Simulation summary

Task: estimate the r²SCAN result for Li2Fe5S8 [P2, No. 3].
Answer: energy of formation -0.73 eV/atom

Q: What does r²SCAN+U give for Cr5O4F8 [Cm, No. 8]?
A: The volume is 10.8 Å³/atom.

Task: estimate the r²SCAN result for Mn4RhSb4 [P63/mmc, No. 194].
Answer: volume 20.4 Å³/atom

Task: estimate the r²SCAN result for NbCuSi2 [P4/nmm].
Answer: net moment 0.00 μB/atom

Task: estimate the r²SCAN result for Ba3SiO3 [P4/nbm, No. 125].
Answer: density 5.31 g/cm³ and cohesive energy 5.26 eV/atom

Q: What does r²SCAN give for SrBi2F8 [C2/m, No. 12]?
A: The net moment is 0.00 μB/atom.

Task: estimate the r²SCAN+U result for MgV2O4 [I41/a].
Answer: spin polarisation of a current along its best direction 0.0 %, largest altermagnetic splitting 0.00 eV, mean altermagnetic splitting 0.000 eV and lead of the best altermagnetic order over the best other -2.7 meV per magnetic atom

Task: estimate the PBE result for NaLiGeO3 [C2, No. 5].
Answer: energy of formation -1.83 eV/atom

Q: What does r²SCAN give for MnFeS2 [P-4m2]?
A: The theoretical least direct gap is 0.42 eV.

Q: What does r²SCAN+D4 give for CdI2-type RhTe2?
A: The net moment is 0.00 μB/atom.

Q: What does r²SCAN give for Ba5Sb2O9Cl2 [R-3m, No. 166]?
A: The share of O p in the valence edge is 96 %.

Task: estimate the r²SCAN result for Cs2SF6 [P4mm, No. 99].
Answer: net moment 0.00 μB/atom

Task: estimate the a learned potential, on a structure that the potential relaxed and DFT didn't result for K3CoFeO5 [Ama2, No. 40].
Answer: volume by a learned potential, on a structure that it relaxed and DFT didn't 17.75 Å³ per atom, formation energy by a learned potential, on a structure that it relaxed and DFT didn't -1.513 eV per atom and energy above rivals by a learned potential, on a structure that it relaxed and DFT didn't 77 meV per atom

Q: What does r²SCAN+U give for TlSr3Fe4O12 [Amm2, No. 38]?
A: The volume is 12.2 Å³/atom.

Q: What does PBEsol give for Mn4Al3Si5 [P4mm, No. 99]?
A: The energy of formation is -0.44 eV/atom.

Q: What does PBE give for SrLuCuTe3 [Cmcm, No. 63]?
A: The net moment is 0.00 μB/atom.

Q: What does r²SCAN+rVV10 give for LaBi2 [C2/m]?
A: The energy of formation is -0.89 eV/atom.

Task: estimate the PBE result for MnFeMoO6 [I212121, No. 24].
Answer: net moment 0.00 μB/atom

Task: estimate the r²SCAN+U result for Cs3Co2O5 [P1, No. 1].
Answer: volume 19.9 Å³/atom

Task: estimate the a fit to the RPA's screening (on r²SCAN's bands) result for Ra3As2S8 [C2/c, No. 15].
Answer: inverse range of the screening 1.24 Å⁻¹

Q: What does PBE give for La2HfN3F [P4/nmm, No. 129]?
A: The energy of formation is -2.00 eV/atom.

Q: What does r²SCAN fit to orders give for Na2RuTaO6 [P21/c] (transition: Néel)?
A: The mean-field Néel temperature by the fit to orders is 634 K, the Curie-Weiss temperature by the fit to orders is -841 K, the magnon bandwidth by the fit to orders is 122 meV and the magnon speed by the fit to orders is 42.3 km/s.

Task: estimate the r²SCAN+rVV10 result for SiH3I [P21/c].
Answer: energy of formation -0.12 eV/atom

Task: estimate the r²SCAN result for KGdCu2As2 [P-3m1, No. 164].
Answer: shear modulus 35.7 GPa and Young's modulus 88 GPa